Crystal  System  Functional  Highest Hirshfeld spin population on one C atom that bears no H  Unpaired spin population on each fluorine from Hirshfeld analysis
gaseous CF3CF2CH3⁺  doublet, cation of: 1,1,1,2,2-pentafluoropropane  ωB97X-D3(BJ)  0.29  0.08